First-principles data

DFT-r2SCAN gives the (201) surface of KNa9In2O8 (space group Pnma) (remark: may be polar) a surface energy per unit area of 0.78 J/m^2.